Crystal	Space group	Functional	Remark	Formation energy from the elements [eV atom⁻¹]
TaNb2P3	Imm2	SevenNet-l3i5+D3(BJ) (machine-learned potential)	-	-1.1
intermetallic Zr2Hf3Ir	No. 166	r²SCAN+rVV10	-	-0.4
magnesium silicide MgSi2	No. 166	r²SCAN	-	0.0
lithium barium strontium phosphide Li2BaSrP2	No. 164	GGA-PBEsol	-	-1.0
rubidium lithium scandium chloride Rb2LiScCl6	No. 225	MACE-MPA-0 (machine-learned potential)	-	-2.2
intermetallic TiOsIn2	No. 216	GGA-PBEsol	-	0.1
CsRbH2Cl4	I422	PBEsol+D3(BJ)	doubtful: it includes the strain energy of another functional's geometry	-1.4
Sc2SSeH2	P-3m1	RPA@r²SCAN	-	-1.4
scandium hafnium phosphide ScHfP2	No. 123	r²SCAN+SOC	-	-1.6
Ga2Al3P3Sb2	No. 44	PET-OMAD-S (machine-learned potential)	-	-0.3
ZrTiPdPtSi2	I212121	MS1	-	-0.9
Mo2SSe2Te	No. 156	SCAN+rVV10	-	-0.4
Mn4Zn3GaGe4	Amm2	r²SCAN	-	-0.1
aluminum orthovanadate	No. 227	AM05	-	-2.5
intermetallic Nb2PtAu	No. 123	PET-OMat-S (machine-learned potential)	-	-0.3
SrCaMn4Ge4	Cmmm	optB88-vdW	doubtful: it includes the strain energy of another functional's geometry	-0.3
Ta2W3N5	P-6m2	LDA	doubtful: it includes the strain energy of another functional's geometry	-1.1
Ca3AuSn2	P4/mmm	BEEF-vdW	-	-0.7
Fe7Ga	Fm-3m	r²SCAN+rVV10	-	0.0
cesium rubidium gold arsenide Cs3RbAu2As2	No. 6	GGA-PBEsol	-	-0.5
intermetallic CaMg5Bi4	No. 164	LDA	-	-0.4
silver gold telluride Ag3AuTe2	No. 155	LDA	doubtful: it includes the strain energy of another functional's geometry	0.1
silver tetrachloroaluminate	No. 82	rVV10	doubtful: it relaxed to a cell whose proportions differ from the given one's by over 8%	-1.4
potassium thallium iodide KTlI2	No. 160	r²SCAN+SOC	-	-1.3